crystal	symmetry	case	functional	remark	result	lab value
orthorhombic Mn2CoNiP2	Pmn2_1	-	DFT-PBEsol	-	a 3.412 Å; cell parameter along the b axis 5.775 Å; c 6.619 Å; density 7.370 g/cc; mean nearest-neighbor separation 2.218 Å; shortest bond length from Co to its first coordination sphere 2.153 Å	-
rhombohedral YScIn2N4	R-3m	-	DFT-PBEsol	-	a 3.314 Å; c 63.80 Å; density 6.886 g/cc; mean nearest-neighbor separation 2.314 Å	-
TaNbO5	Pm	at 4.5 GPa	DFT-r2SCAN	-	a 3.816 Å; cell parameter along the b axis 3.834 Å; c 6.751 Å; density 6.189 g/cc; mean nearest-neighbor separation 1.911 Å; shortest bond length from Ta to its first coordination sphere 1.918 Å	-
CuZnAsBr	-	sheet	DFT-PBEsol	-	a 3.834 Å; mean nearest-neighbor separation 2.401 Å; vertical distance between the top and bottom atoms 3.785 Å	-
tetragonal Co2Ni3Cu3	P4mm	+2% biaxial strain in the (110) plane	DFT-PBEsol	-	a 2.463 Å; c 14.32 Å; density 9.271 g/cc; mean nearest-neighbor separation 2.432 Å; shortest bond length from Ni to its first coordination sphere 2.419 Å; longest Ni–neighbour distance in the first coordination sphere 2.544 Å	-
orthorhombic TiVSi4	F222	-	DFT-r2SCAN	-	a 4.666 Å; cell parameter along the b axis 8.091 Å; c 8.406 Å; density 4.420 g/cc; mean nearest-neighbor separation 2.485 Å; shortest bond length from Si to its first coordination sphere 2.474 Å	-
monoclinic CdZnW2O8	P2	-0.8% biaxial strain in the (100) plane	DFT-PBEsol	-	a 4.866 Å; cell parameter along the b axis 5.780 Å; c 4.946 Å; density 8.040 g/cc; mean nearest-neighbor separation 1.882 Å; shortest bond length from Cd to its first coordination sphere 2.176 Å	-
rhombohedral Cd2Zn3S3Se2	R3m	+3% uniaxial strain along [0001]	DFT-r2SCAN	-	a 3.985 Å; c 51.09 Å; density 4.787 g/cc; mean nearest-neighbor separation 2.409 Å; shortest bond length from Cd to its first coordination sphere 2.527 Å; longest Cd–neighbour distance in the first coordination sphere 2.678 Å	-
tetragonal Na2V2CrO7	P-42_1m	-	PBE+U	-	a 8.814 Å; c 5.062 Å	-
trigonal PbZrNAs	P3m1	-	rev-vdW-DF2	-	a 3.466 Å; c 8.596 Å; density 7.191 g/cc; mean nearest-neighbor separation 2.444 Å; shortest bond length from As to its first coordination sphere 2.679 Å; longest As–neighbour distance in the first coordination sphere 2.679 Å	-
monoclinic IrPd2NiSi4	Pm	-	DFT-PBEsol	-	a 5.445 Å; cell parameter along the b axis 3.410 Å; c 5.940 Å; density 8.674 g/cc; mean nearest-neighbor separation 2.366 Å; cell angle beta (conventional cell) 90.56 degrees	-
cubic PtCdPb	F-43m	-	DFT-PBE	-	a 6.631 Å; density 11.72 g/cc; mean nearest-neighbor separation 2.871 Å	-
benitoite (BaTiSi3O9)	-	-	DFT-r2SCAN	-	a 6.654 Å; c 9.808 Å; density 3.650 g/cc; mean nearest-neighbor separation 1.723 Å; shortest bond length from Ba to its first coordination sphere 2.771 Å; longest Ba–neighbour distance in the first coordination sphere 2.771 Å	a = 6.61, c = 9.73 Å, density 3.7 g/cm³ (benitoite, specific gravity)
Ge2Bi2Te5	R3m	-	rev-vdW-DF2	-	a 4.287 Å; c 54.01 Å; density 6.961 g/cc; mean nearest-neighbor separation 2.990 Å	Ge2Bi2Te5 (trigonal, P-3m1): density 7.244 g/cm³ (calculated from lattice parameters)
vacancy-ordered double perovskite rubidium hexachlorotitanate	Fm-3m	-	DFT-PBE	-	a 10.23 Å; density 2.677 g/cc; mean nearest-neighbor separation 2.642 Å	a = 9.94 Å (K2PtCl6 type (J1_1)), density 2.92 g/cm³ (298 K)
rhombohedral NdYCr6	R3m	-	DFT-PBE	-	a 5.269 Å; c 48.44 Å	-
CdIn2GeO6	P-6m2	at 10 GPa	DFT-PBE	-	a 3.482 Å; c 12.07 Å; density 6.692 g/cc; mean nearest-neighbor separation 1.984 Å; shortest bond length from Ge to its first coordination sphere 1.778 Å; longest Ge–neighbour distance in the first coordination sphere 2.010 Å	-
rhombohedral TaNbCo4	R-3m	+3% biaxial strain in the (0001) plane	DFT-PBEsol	-	a 4.833 Å; c 22.54 Å; density 11.13 g/cc; mean nearest-neighbor separation 2.463 Å; shortest bond length from Nb to its first coordination sphere 2.720 Å; longest Nb–neighbour distance in the first coordination sphere 2.930 Å	-
CsLuTi2O6	Amm2	at 3 GPa	DFT-r2SCAN	-	a 7.659 Å; cell parameter along the b axis 5.632 Å; c 5.735 Å; density 6.707 g/cc; mean nearest-neighbor separation 2.006 Å; shortest bond length from Cs to its first coordination sphere 2.816 Å	-
monoclinic Bi3Sb	Pm	+2.25% uniaxial strain along [001]	DFT-PBEsol	-	a 4.623 Å; cell parameter along the b axis 4.464 Å; c 6.607 Å; density 9.140 g/cc; mean nearest-neighbor separation 3.008 Å; shortest bond length from Sb to its first coordination sphere 2.978 Å	-
rhombohedral VPtPd12Al12	R-3	-	DFT-PBE	-	a 15.77 Å; c 5.355 Å	-
monoclinic Sc5AlN6	C2/m	+1.5% uniaxial strain along [100]	DFT-r2SCAN	-	a 16.53 Å; cell parameter along the b axis 3.136 Å; c 5.443 Å; density 4.198 g/cc; mean nearest-neighbor separation 2.194 Å; shortest bond length from Sc to its first coordination sphere 2.205 Å	-
trigonal W3MoFe8	P3m1	-	DFT-PBE	doubtful	a 4.665 Å; c 7.779 Å; density 12.39 g/cc; mean nearest-neighbor separation 2.444 Å; shortest bond length from Fe to its first coordination sphere 2.276 Å; longest Fe–neighbour distance in the first coordination sphere 2.388 Å	-
monoclinic Co2NiSn2S2	C2/m	-0.75% biaxial strain in the (001) plane	DFT-PBE	-	a 9.242 Å; cell parameter along the b axis 5.427 Å; c 5.442 Å; density 7.091 g/cc; mean nearest-neighbor separation 2.323 Å; shortest bond length from Co to its first coordination sphere 2.178 Å	-